Calculated properties

| Formula | Symmetry | Case | Method | Remark | E$_{rel}$ (reference: Cm ordering, 46% unlike pairs) [meV/atom] |
|---|---|---|---|---|---|
| ordered In0.25Ga0.25Al0.5Sb | P1, #1 | Cm atomic arrangement with 54% mixed pairs | DFT (PBEsol) | doubtful: it includes the strain energy of another functional's geometry | 1.058 |
| CdHgZn$_{2}$S$_{4}$ | No. 1 | ordered P1 structure with 54% unlike-atom pairs | DFT (PBEsol) | - | -21.08 |
| In$_{2}$GaAlP$_{4}$ | No. 1 | ordered Cm structure with 54% unlike-atom pairs | HSE06 hybrid DFT | doubtful: it includes the strain energy of another functional's geometry | -11.28 |